Calculated properties

[r2SCAN-D4//ωB97X-D3(BJ)] electron-impact fragmentation of CF₃CHO gas into the cation CF₃CO⁺ and the atomic anion H⁻, parent molecule: trifluoroacetaldehyde (remark: not checked against measurements): thermodynamic threshold energy at 0 K = 11.79 eV
[r2SCAN] Σ25(430)[001] symmetric tilt GB in fcc Ag (remark: may depend on the cell's size): maximum interstitial hole radius (hole center to nearest nucleus) = 2.25 Å
[PBEsol ΔSCF on r2SCAN+rVV10 geometries] Si-terminated bare CoSi₂(111) surface (outermost trilayer Si-Co-Si), surface Co atom (bonded to 7 Si, and to 2 C of the adsorbate; 0.6 Å below the adsorbate-free surface's top heavy atom) beside intact adsorbed C2H2, at a coverage of 0.91/nm² (remark: its lab check passed, but had no case like this; its calibration, in a metal, may not carry over): cobalt 2p3/2 electron binding energy below the Fermi level after calibration against a single experimental peak = 778.57 eV
[harmonic transition-state theory on RPBE//rev-vdW-DF2] C₂H₆(ads) → C₂H₅(ads) + H(ads) on the Mo(110) surface: log10 k_b (s⁻¹ per site, unit coverages) at 300 °C = 3.4, reactive sticking coefficient at 300 °C (log10) = -11.2